Simulation summary

Crystal, Space group, Theory, Formation energy from the elements [eV/atom]
Ti3Pt2Ga, P4/mmm, DFT-r2SCAN, -0.8